First-principles data

substitutional F at the Se site in a freestanding 2H-WSe2 monolayer under a compressive biaxial strain of 2% / dielectric-dependent range-separated hybrid r2SCAN / largest stable q (signed) 1 e / minimum stable charge state -1 e